First-principles data

the gas-phase dissociative ionization e⁻ + W(CO)4(SMe2) → W(CO)3(SMe2) + CO⁺ + 2 e⁻ / r2SCAN-D4//ωB97X-D3(BJ) (remark: not checked against measurements) / 0 K thermochemical limit for the reaction: 16.01 eV
gas-phase dissociative ionization e⁻ + RuMeCl2 → RuMeCl + Cl⁺ + 2 e⁻ / PBE0-D3(BJ)//ωB97X-D3(BJ) (remark: not checked against measurements; a ground state's spin is unsure) / 0 K thermochemical limit for the reaction: 16.65 eV
gas-phase dissociative ionization e⁻ + Mo(PMe3) → Mo⁺ + PMe3 + 2 e⁻ / PBE0-D3(BJ)//ωB97X-D3(BJ) (remark: not checked against measurements; a ground state's spin is unsure) / 0 K thermochemical limit for the reaction: 7.70 eV
the gas-phase dissociative ionization e⁻ + POCl2 → PCl2 + O⁺ + 2 e⁻ / CCSD(T)//ωB97X-D3(BJ) (remark: not checked against measurements) / 0 K thermochemical limit for the reaction: 18.30 eV